{"compound": "stannite-type CCoTS", "method": "LDA", "remark": "not the ground state", "N(E) within ~0.2 eV of EF [states/eV per atom]": 0.557, "spin polarization P close to the Fermi level [%]": -65.70, "largest on-site spin moment [μB]": 2.037}
{"compound": "tetragonal scandium arsenate", "space_group": "I4₁/a", "method": "PBEsol", "ε∞ (isotropic average)": 4.694, "mean long-wavelength refractive index": 2.167, "birefringence (ne − no)": -0.071}